DFT (r2SCAN) predicts that GdCoRu (space group Imma) has an energy of formation of -0.20 eV per atom. DFT (r2SCAN) gives Rb2IClF6 (space group P1) an energy of formation of -2.06 eV per atom. DFT (r2SCAN) gives Mn11Pd21 (space group P4/mmm) an energy of formation of -0.44 eV per atom. r2SCAN+rVV10 predicts that CsTlThTe3 (space group P21/m) has an energy of formation of -1.17 eV per atom. DFT (r2SCAN) gives Cs2Np2O7 (space group C2/m) an energy of formation of -2.85 eV per atom. DFT (r2SCAN) gives ScTa2Fe3 (space group P4/mmm) an energy of formation of -0.04 eV per atom. DFT (r2SCAN) gives Cu2AlSe2S (space group Cc) an energy of formation of -0.63 eV per atom. DFT (r2SCAN) gives La12SnGe5 (space group Immm) an energy of formation of -0.69 eV per atom. DFT (r2SCAN) predicts that Na2PdCr2O8 (space group P-1) has an energy of formation of -1.74 eV per atom. DFT (r2SCAN) predicts that RbK2TlF6 (space group P2_1/c) has an energy of formation of -2.65 eV per atom. r2SCAN+rVV10 predicts that Ba2Ag2Se3 (space group C2/m) has an energy of formation of -1.41 eV per atom. DFT (r2SCAN) gives Zr6Co23 (space group Fm-3m) an energy of formation of -0.20 eV per atom. DFT (r2SCAN) predicts that Ti4Mn3Al (space group P4/mmm) has an energy of formation of -0.22 eV per atom. DFT (r2SCAN) gives Mn2Co3Ge (space group P-3m1) an energy of formation of -0.23 eV per atom. DFT (r2SCAN) gives Er3BeCrS7 (space group P63) an energy of formation of -1.87 eV per atom. r2SCAN+U gives MnSnGeO5 (space group C2/c) an energy of formation of -1.94 eV per atom. DFT (r2SCAN) predicts that LaRhCuGe2 (space group I-4m2) has an energy of formation of -0.71 eV per atom. DFT (r2SCAN) predicts that Ca9Al4 (space group I4/m) has an energy of formation of -0.16 eV per atom. DFT (r2SCAN) gives YVCo2Sb2 (space group Pmn21) an energy of formation of -0.47 eV per atom. DFT (r2SCAN) predicts that Hf4SiC2As (space group P-6m2) has an energy of formation of -0.96 eV per atom. r2SCAN+rVV10 gives K3Y3TeS8 (space group R-3m) an energy of formation of -1.75 eV per atom. DFT (r2SCAN) gives KAcTiO4 (space group P4/nmm) an energy of formation of -3.25 eV per atom. DFT (r2SCAN) gives LaScPd2 (space group P4/mmm) an energy of formation of -0.81 eV per atom. r2SCAN+rVV10 gives Cs2Er2HfTe6 (space group C2/m) an energy of formation of -1.45 eV per atom. DFT (r2SCAN) gives BaIn2ZrF8 (space group P2/m) an energy of formation of -3.27 eV per atom. r2SCAN+U+rVV10 gives RbNiAsBr6 (space group P312) an energy of formation of -0.83 eV per atom. DFT (r2SCAN) predicts that Y3Ni2Ga4 (space group C2/m) has an energy of formation of -0.68 eV per atom. r2SCAN+rVV10 predicts that CrSAt (space group Pmmn) has an energy of formation of -0.75 eV per atom. r2SCAN+rVV10 gives C18H17BrO4 (space group P-1) an energy of formation of -0.17 eV per atom. DFT (r2SCAN) gives Zr3RhIr2Al3 (space group P-62m) an energy of formation of -0.99 eV per atom. r2SCAN+rVV10 gives HgSiAsH (space group P3m1) an energy of formation of 0.03 eV per atom. DFT (r2SCAN) gives MnPd4Au2 (space group P1) an energy of formation of -0.26 eV per atom.